First-principles data

r2SCAN run on cubic Hf1 K2 O6 Te1 [Fm-3m] finished: calculated band gap = 3.23 eV